Compound & Space group & Functional & Energy of mixing from CuGaS2 and CuAlS2 in the R-3m structure [meV/atom] \\
\hline
Cu3Al2GaS6 & C2/m & LDA+U & 1.398 \\